AlMnCe3S7 (No. 173) / r2SCAN / n-type DOS effective mass: 41 m_0 / electron effective density of states (Nc) at room temperature: 6.7e+21 cm^-3 / splitting between the lowest CB and the next like-spin CB: 0.00 eV / hole DOS mass mdh: 33 m_0 / Nv at room temperature: 4.9e+21 cm^-3 / spacing between the uppermost valence band and the next one of like spin: 0.00 eV
C10H11NO2 (No. 4) / r²SCAN+rVV10 / n-type DOS effective mass: 8.8 m_0 / electron effective density of states (Nc) at room temperature: 6.5e+20 cm^-3 / E_CB2 − E_CB1: 0.00 eV / effective mass of a hole (m*h): 45 m_0 / hole DOS mass mdh: 19 m_0 / Nv at room temperature: 2e+21 cm^-3
WLaB4 (No. 55) / r2SCAN / n-type DOS effective mass: 1.6 m_0 / electron effective density of states (Nc) at room temperature: 5.3e+19 cm^-3 / E_CB2 − E_CB1: 0.00 eV / effective mass of a hole (m*h): 0.50 m_0 / hole DOS mass mdh: 1.6 m_0 / Nv at room temperature: 5.1e+19 cm^-3
cubic perovskite PaRbO3 / r2SCAN / n-type DOS effective mass: 8.4 m_0 / electron effective density of states (Nc) at room temperature: 6.2e+20 cm^-3 / E_CB2 − E_CB1: 0.16 eV / effective mass of a hole (m*h): 0.78 m_0 / hole DOS mass mdh: 2.2 m_0 / Nv at room temperature: 8e+19 cm^-3
AlTl4F7 (No. 12) / r²SCAN+rVV10 / n-type DOS effective mass: 1.9 m_0 / electron effective density of states (Nc) at room temperature: 6.7e+19 cm^-3 / E_CB2 − E_CB1: 0.11 eV / effective mass of a hole (m*h): 2.7 m_0 / hole DOS mass mdh: 7.9 m_0 / Nv at room temperature: 5.6e+20 cm^-3
Al3LaO6 (No. 15) / r2SCAN / n-type DOS effective mass: 0.48 m_0 / electron effective density of states (Nc) at room temperature: 8.4e+18 cm^-3 / E_CB2 − E_CB1: 0.81 eV / effective mass of a hole (m*h): 3.0 m_0 / hole DOS mass mdh: 3.3 m_0 / Nv at room temperature: 1.5e+20 cm^-3
C18H11N3O2 (No. 1) / r²SCAN+rVV10 / n-type DOS effective mass: 3.2 m_0 / electron effective density of states (Nc) at room temperature: 1.4e+20 cm^-3 / E_CB2 − E_CB1: 0.06 eV / effective mass of a hole (m*h): 4.2 m_0 / hole DOS mass mdh: 4.5 m_0 / Nv at room temperature: 2.4e+20 cm^-3
Mn2Ba3Ge4O14 (No. 5) / r²SCAN+U / n-type DOS effective mass: 1.7 m_0 / electron effective density of states (Nc) at room temperature: 5.8e+19 cm^-3 / splitting between the lowest CB and the next like-spin CB: 0.71 eV / ΔE from CBM to opposite-spin CBM: 1.15 eV / effective mass of a hole (m*h): 5.8 m_0 / hole DOS mass mdh: 8.1 m_0
CoSeO4·5H2O (No. 2) / r²SCAN+U+rVV10 / n-type DOS effective mass: 0.48 m_0 / electron effective density of states (Nc) at room temperature: 8.3e+18 cm^-3 / splitting between the lowest CB and the next like-spin CB: 0.34 eV / ΔE from CBM to opposite-spin CBM: 0.07 eV / effective mass of a hole (m*h): 23 m_0 / hole DOS mass mdh: 8.2 m_0
C15H9NO4S (P-1) / r²SCAN+rVV10 / n-type DOS effective mass: 3.2 m_0 / electron effective density of states (Nc) at room temperature: 1.4e+20 cm^-3 / E_CB2 − E_CB1: 0.05 eV / effective mass of a hole (m*h): 11 m_0 / hole DOS mass mdh: 7.2 m_0 / Nv at room temperature: 4.9e+20 cm^-3
CoCs2Br2F2 (No. 12) / r²SCAN+U+rVV10 / n-type DOS effective mass: 15 m_0 / electron effective density of states (Nc) at room temperature: 1.5e+21 cm^-3 / splitting between the lowest CB and the next like-spin CB: 0.42 eV / ΔE from CBM to opposite-spin CBM: 1.13 eV / effective mass of a hole (m*h): 11 m_0 / hole DOS mass mdh: 8.6 m_0
Mn2Sr3O6 (No. 167) / r²SCAN+U / n-type DOS effective mass: 11 m_0 / electron effective density of states (Nc) at room temperature: 9.2e+20 cm^-3 / splitting between the lowest CB and the next like-spin CB: 0.00 eV / ΔE from CBM to opposite-spin CBM: 0.42 eV / effective mass of a hole (m*h): 4.4 m_0 / hole DOS mass mdh: 7.1 m_0